* tetragonal Cu2HgSnTe4 [I-42m, tetragonal], Pd_Hg, 1 in 4: BEEF-vdW (remark: doubtful: it includes the strain energy of another functional's geometry) substitution energy 0.01 eV
* Y2ScAlO6 [P21/c], Lu substituting for Y, 1 in 8: GGA-PBEsol substitution energy 0.25 eV